a-InGaZnO (In:Ga:Zn = 1:3:6), Zn atom (bonded to 4 O; 3.10 Å from the defect) at an O vacancy holding two H (charge +2; as one H on metal and a hydroxyl; the missing O was bonded to 1 Ga and 3 Zn; nearest metals Ga at 1.8 Å, Zn at 2.1 Å, Zn at 2.3 Å, Zn at 2.8 Å and Zn at 3.3 Å)
functional: HSE06 on r2SCAN geometries
remark: such values missed their lab check; a learned potential made the glass; the structure isn't a minimum in HSE06
C_Q(⁶⁷Zn): 33.3 MHz

monoclinic Ga2O3, native Ga interstitial, N↑ − N↓ equivalent to 1 μB at q = +2 and 0 μB at q = +1
functional: DD-r2SCAN
remark: one charge is never the lowest (negative U); such values missed their lab check
ΔE_rel at q = +2, initial geometry q = +1: 1.42 eV
Huang–Rhys factor for lattice relaxation after the charge-state change +1 → +2, evaluated in charge state +2: 37
effective phonon energy ħΩ in charge state +2, along the +2/+1 configuration coordinate: 34 meV
ΔE_rel at q = +1, initial geometry q = +2: 1.09 eV
Huang–Rhys factor for lattice relaxation after the charge-state change +2 → +1, evaluated in charge state +1: 26
effective phonon energy ħΩ in charge state +1, along the +2/+1 configuration coordinate: 36 meV

one Sb atom on free-standing monolayer 1H-MoS2 with O in place of both S atoms of one column
functional: RPBE on r2SCAN+rVV10 geometries
remark: not checked against measurements; the saddle is unconfirmed; assumes that the spin changes freely
through-sheet diffusion barrier from where the atom lands: 6.46 eV

amorphous In-Ga-Zn oxide (In:Ga:Zn = 2:2:1), Ga atom (bonded to 4 O at 1.81 to 1.89 Å) (the lower in coupling of 2 such), defect-free, quenched sample 6
functional: r2SCAN
remark: such values missed their lab check; a learned potential made the glass
C_Q(⁷¹Ga): 16.0 MHz
η (EFG): 0.86

monoclinic (P21/c) HfO2 with La on 6.25% of the cation sites and Ta on 6.25% of the cation sites, clamped to the polar phase's (001) plane at -2% biaxial strain, in its own lowest orientation, one quasi-random Hf28La2Ta2O64 cell
functional: r2SCAN
remark: not checked against measurements
min(a_pc, b_pc, c_pc): 4.968 Å
second-longest pseudocubic lattice parameter: 5.168 Å
pseudocubic long-axis length: 5.418 Å

Hf0.5Zr0.5O2 (polar orthorhombic Pca2₁) doped with Y on 6.25% of the cation sublattice and charge-balanced by vacancies on 1.56% of O sites, on a (111) polar-phase template at +1% epitaxial strain, in its own energetically favored orientation, one Hf15Zr15Y2O63 quasirandom configuration
functional: r2SCAN+rVV10
remark: not checked against measurements
min(a_pc, b_pc, c_pc): 5.077 Å
second-longest pseudocubic lattice parameter: 5.112 Å
pseudocubic long-axis length: 5.279 Å

methylated amorphous SiO2 with 2.8 Si-CH3/nm² and 1.4 OH/nm² (model of SiOCH), (1,3-cyclohexadiene)(p-cymene)ruthenium adsorbed, 1.45 nm² slab cell, gas phase at 10 Pa
functional: transition-state theory on r2SCAN+rVV10
remark: not checked against measurements; one patch of a glass that a learned potential made; the slab may have a lower form
log10 θ_eq of the intact molecule at 250 °C, neglecting reactions: -7.2

Si(111), with one H on each top Si atom, etch step (*Si)SiBr3 + Br2(g) → *SiBr + SiBr4(g) (Br2 breaking the last Si-Si back bond), 1.15 nm² cell
functional: HSE06-D3(BJ)//r2SCAN+rVV10 with a ωB97M-V cluster correction
remark: r2SCAN+rVV10 missed its lab check on barriers; a lower path may exist
intrinsic activation energy (relative to the adsorbed reactant): 1.95 eV
transition-state energy relative to the separated reactants: 1.55 eV
transition-state energy relative to the adsorbed products: 4.26 eV
max_(i<j) (E_j − E_i) along the reaction path, including desorption: 1.95 eV

reaction HCOOH* → HCO* + OH* on Mo(110) precovered with 1.7 PhEt per nm², 1.75 nm² cell, PhEt: ethylbenzene
functional: rev-vdW-DF2
remark: this method missed its lab check on clean surfaces' barriers; the search may have missed a lower arrangement of the layer
activation barrier relative to the adsorbed reactant: 0.39 eV
E_a of the reverse step, with the products adsorbed apart as the reference: 1.71 eV

formation of MoNCl3* and HCl* from MoNCl4* and H* on the (001) facet of β-Mo2N terminated by both molybdenum and nitrogen
functional: RPBE//rev-vdW-DF2
remark: the saddle is only one stage's, and another may be higher; DFT didn't follow the whole path; the saddle is mainly another motion than the bond's breaking
activation barrier with respect to the separately adsorbed reactants: 3.01 eV

W on Ag(100) in pseudomorphic registry
functional: r2SCAN+rVV10
pseudomorphic strain of the layer relative to its own body-centred cubic (100) plane (positive when stretched): -8.8 %
ε_∥ relative to fcc (100) at the same atomic volume (+ tensile, − compressive): 2.4 %

loss of OH from AlO(OH) to give AlO in the gas phase
functional: r2SCAN-D4//ωB97X-D3(BJ)
remark: not checked against measurements
bond dissociation energy at 0 K: 4.61 eV

gaseous Rh(iPr-amd)⁺, doublet, cation of: (N,N'-diisopropylacetamidinato)rhodium
functional: ωB97X-D3(BJ)
vibrational zero-point energy: 6.667 eV

amorphous InGaZnO4, Ga atom (neighbours O at 1.81, 1.83 and 1.83 Å; nearest metal Zn at 2.54 Å; 2.81 Å from the defect) with the most spin in its sphere at an O vacancy holding one H (charge 0; as H on metal; the missing O was bonded to 1 Ga and 2 Zn; nearest metals Zn at 1.9 Å, Ga at 1.9 Å, Zn at 2.2 Å, Ga at 2.8 Å and Zn at 2.9 Å)
functional: LAK on r2SCAN geometries
remark: not checked against measurements; a learned potential made the glass; the structure isn't a minimum in HSE06; the isotropic part lacks core polarization; this form is never the stable one in HSE06
⁶⁹Ga Fermi-contact hyperfine constant: 895 MHz
principal ⁶⁹Ga hyperfine coupling constant of smallest magnitude: 822 MHz
principal ⁶⁹Ga hyperfine coupling constant of intermediate magnitude: 824 MHz
⁶⁹Ga HFC tensor principal value of greatest magnitude: 1038 MHz

Hf0.5Zr0.5O2 (polar orthorhombic Pca2₁) doped with Sr on 3.12% of the cation sublattice and charge-balanced by vacancies on 1.56% of O sites, no applied stress, random alloy modelled by one Zr16Hf15SrO63 SQS, single-domain, axis convention: 1 the longest axis, 3 parallel to P on the fluorite-referenced branch
functional: LDA
remark: not checked against measurements
33 component of the piezoelectric stress tensor e: -1.60 C/m2
31 component of the piezoelectric stress tensor e: -1.05 C/m2
32 component of the piezoelectric stress tensor e: -1.61 C/m2
15 component of the piezoelectric stress tensor e: -0.15 C/m2
24 component of the piezoelectric stress tensor e: 0.67 C/m2

free-standing HfO2 slab (parent phase: polar orthorhombic Pca21, orientation: (101), cation layers: 16), polar axis along c, clean surfaces, labeled by the as-cut polarization
functional: r2SCAN+rVV10
remark: this method missed its lab check; the film left that phase as it relaxed, and what it became depends on the search; the phase may yet survive in DFT; a lower form may have been missed
interlayer relaxation between cation layers 1 and 2 relative to the bulk (numbered from the positive polar surface): -5.2 %
interlayer relaxation between cation layers 2 and 3 relative to the bulk (numbered from the positive polar surface): 5.7 %
interlayer relaxation between cation layers 3 and 4 relative to the bulk (numbered from the positive polar surface): 7.4 %
interlayer relaxation between cation layers 4 and 5 relative to the bulk (numbered from the positive polar surface): 3.0 %
interlayer relaxation between cation layers 5 and 6 relative to the bulk (numbered from the positive polar surface): 0.4 %
interlayer relaxation between cation layers 6 and 7 relative to the bulk (numbered from the positive polar surface): 8.2 %